DFT results

rhombohedral BaBiO$_{3}$ by TPSS (remark: doubtful: the cell's symmetry or starting geometry may have kept it from a lower structure) => calculated band gap 0.4 eV
TaW$_{3}$ (Immm), (100) biaxial strain, ε = +3% by EAM (force field) => V/N 17 Å³/atom
15R-ZnS by PET-OMat-S+D3(BJ) (machine-learned potential) => E$_{f}$ -0.9 eV/atom; vs experiment: ZnS (sphalerite, F-43m): formation enthalpy -206 kJ/mol (298 K)
CaCo$_{2}$P$_{2}$ (I4/mmm) by r2SCAN => V/N 14 Å³/atom
Y$_{2}$As (P4/nmm) by HSE06 => bulk modulus 72 GPa
H$_{8}$N$_{2}$ClF (F-43m), under 7.5 GPa by BEEF-vdW => V/N 7 Å³/atom
In$_{2}$Sn (Fm-3m) by SCAN => E$_{f}$ 0.0 eV/atom
MgCd$_{7}$S$_{5}$Se$_{3}$ (P3m1) by SevenNet-0 (machine-learned potential) => stiffness matrix element C44 12.34 GPa, Voigt-Reuss-Hill Poisson ratio ν$_{VRH}$ 0.366, polycrystalline longitudinal elastic wave velocity v$_{l}$ 3.813 km/s, polycrystalline transverse sound velocity 1.751 km/s, Debye temperature from elastic wave velocities 195.2 K
Ti4RuFe3 (I4/mmm), -1.5% biaxial strain in the (001) plane by PBEsol => V/N 13 Å³/atom
Pd$_{7}$AgCuSn$_{3}$ (Imm2), in the unit cell of Ni$_{7}$AgCuSn$_{3}$ by BLYP => calculated band gap 0.0 eV
TiMo$_{3}$ (Fm-3m) by PBEsol => DOS within ~0.2 eV of E$_{F}$ 0.778 states/eV per atom, average band velocity magnitude at E$_{F}$ 5.839 10⁵ m/s, shear modulus (VRH average) 75.58 GPa, VRH-averaged elastic modulus E 205.0 GPa, stiffness matrix element C11 383.7 GPa, stiffness matrix element C12 164.5 GPa
Ba$_{3}$Mg$_{2}$Cu$_{2}$As$_{4}$ (P-3m1) by optB88-vdW => V/N 26 Å³/atom
Zr$_{5}$WZn$_{2}$ (I4/mmm) by r2SCAN+SOC => V/N 20 Å³/atom
ordered In$_{0.5}$Ga$_{0.5}$S (P3m1) by rev-vdW-DF2 => V/N 24 Å³/atom
CaFeIrGe$_{2}$ (C2) by HSE06 (remark: doubtful: it includes the strain energy of another functional's geometry) => total-energy difference E − E(ordered I-4m2) -18.92 meV per atom
InGaZnO$_{4}$ (R3m) by PBEsol => CBM effective mass 0.19 m_0; vs experiment: InGaZnO4 (amorphous): electron mass 0.34 m_e
PdAuAgSn2 (P3m1) by PBEsol+DMFT => highest long-lived on-site d-electron moment in the paramagnetic (PM) phase 0.014 μ_B, largest unscreened (instantaneous) d-shell local moment 0.676 μ_B, quasiparticle mass enhancement 1.005
Hf$_{8}$NiCo$_{3}$ (P4/mmm), (001) biaxial strain, ε = +2.25% by r2SCAN (remark: doubtful: two programs disagree under PBEsol) => net magnetization 0.2 μB per atom
BaCaPH (P6$_{3}$mc) by GW (G0W0@HSE06) => calculated minimum direct band gap 3.050 eV
Pd3Cd4 (Immm) by PBEsol => DOS within ~0.2 eV of E$_{F}$ 0.289 states/eV per atom
Ti$_{5}$Ir (P4/mmm) by HSEsol => V/N 16 Å³/atom
HfNb$_{2}$Cu (P4/mmm) by PBEsol (remark: doubtful) => average band velocity magnitude at E$_{F}$ 2.774 10⁵ m/s
BaAu (Pnma), uniaxial strain ∥ [010]: +1.5% by LDA => DOS within ~0.2 eV of E$_{F}$ 0.610 states/eV per atom, total energy per atom referenced to zero strain 0.702 meV per atom, uniaxial tensile stress (negative in compression) 0.566 GPa
A15 V$_{3}$Ge by LDA+SOC => DOS within ~0.2 eV of E$_{F}$ 1.607 states/eV per atom